[LAK on r2SCAN geometries] amorphous InGaZnO4, Ga atom (bonded to 4 O; 3.44 Å from the defect) at an O vacancy (charge +2; the missing O was bonded to 1 In, 1 Ga and 2 Zn; nearest metals Zn at 1.9 Å, Ga at 2.4 Å, Zn at 2.5 Å, In at 2.6 Å and Ga at 3.4 Å) (remark: such values missed their lab check; a learned potential made the glass; includes a lasting rearrangement of the glass): ⁷¹Ga C_Q = 11.8 MHz